Computed values

Task: estimate the MACE-MPA-0 (machine-learned potential) result for Al1 As3 In4 Sb2 in R3m.
Answer: atomic volume 30.9 Å³ per atom

Task: estimate the PET-OMAD-S (machine-learned potential) result for As1 Cs1 Ga1 H1 in P3m1.
Answer: atomic volume 24.0 Å³ per atom

Q: What does DFT-r2SCAN give for Y3TiB8 (yttrium titanium boride) in P6/mmm?
A: The atomic volume is 11.3 Å³ per atom.

Q: What does LAK give for the Ta-W-Ru compound TaW4Ru in P-3m1?
A: The atomic volume is 16.4 Å³ per atom.

Task: estimate the r2SCAN+rVV10+SOC result for HfZr3P4 (hafnium zirconium phosphide) in Pm-3m.
Answer: atomic volume 18.2 Å³ per atom

Task: estimate the DFT-r2SCAN result for ScGa2N3 (scandium gallium nitride) in Cmc2_1.
Answer: atomic volume 12.3 Å³ per atom

Task: estimate the DFT-HSE06 result for Al1 Ga3 P2 Sb2 in R3m.
Answer: atomic volume 24.6 Å³ per atom

Task: estimate the DFT-r2SCAN result for F1 Gd1 Te1 in P4/nmm.
Answer: atomic volume 21.3 Å³ per atom

Q: What does PET-OMAD-S+D3(BJ) (machine-learned potential) give for Mg2Zn3O5 (magnesium zinc oxide) in I4/mmm?
A: The atomic volume is 9.4 Å³ per atom.

Q: What does PET-OMat-S (machine-learned potential) give for CuPt-ordered In2PAs?
A: The atomic volume is 28.0 Å³ per atom.

Task: estimate the MACE-MPA-0 (machine-learned potential) result for the Ca-Hf-Pt compound CaHf2Pt3 in P4/mmm.
Answer: atomic volume 20.0 Å³ per atom

Q: What does DFT (LDA) give for AlP (aluminum phosphide) in P4_2/mnm ((100)-plane biaxial strain: -1.5%)?
A: The atomic volume is 20.7 Å³ per atom.